According to Boltzmann equation in r2SCAN+U, NiTeO3 in Pnma (temperature: 600) (remark: without scattering by spins) has a r2SCAN+U BTE lattice thermal conductivity κ_lat at 600 K, averaged over x, y and z of 2.44 W/(m·K), a smallest principal value of the lattice thermal conductivity tensor at 600 K from the Boltzmann transport equation with r²SCAN+U of 2.30 W/(m·K) and a ratio of maximum to minimum directional lattice thermal conductivity at 600 K from the Boltzmann transport equation with r2SCAN+U of 1.17.